Li3GaAl2O6 [C2/m] by GGA-PBEsol -> mean bond length at the Al site for 6-fold coordination 1.925 Å
monoclinic ordered Sc$_{0.5}$Al$_{0.5}$N [C2/m] by r²SCAN -> mean bond length at the Al site for 6-fold coordination 2.126 Å
monoclinic ordered Al$_{0.75}$In$_{0.25}$N [C2/m] by GGA-PBE -> mean bond length at the Al site for 6-fold coordination 2.096 Å
monoclinic ordered Sc$_{0.75}$Al$_{0.25}$N [P2/c] by r²SCAN -> mean bond length at the Al site for 6-fold coordination 2.141 Å